Crystal; Case; Functional; Remark; C_Q(¹⁷O) [MHz]; Electric field gradient asymmetry parameter
amorphous InGaZnO4 of low density (4.75 g/cm³); "O atom (neighbours Ga at 1.86 Å (which has 4 O), In at 2.13 Å (5 O), In at 2.24 Å (5 O), In at 2.25 Å (5 O); 2.49 Å from the defect) at an O vacancy holding two H (charge 0; as two H on metals; the missing O was bonded to 2 In and 1 Ga; nearest metals Ga at 1.7 Å, In at 2.0 Å, In at 2.4 Å, Ga at 3.3 Å and Zn at 3.8 Å)"; HSE06 on r2SCAN geometries; "such values missed their lab check; a learned potential made the glass"; 2.41; 0.55